DFT results

Within DFT (PBEsol), ordered PbS₀.₈Se₀.₂ in No. 119 is found to have a volume of 35.8 Å³/atom.
Pb3TiZr2O9 in Cmmm was studied in DFT-LDA, where its volume equals 13.2 Å³/atom.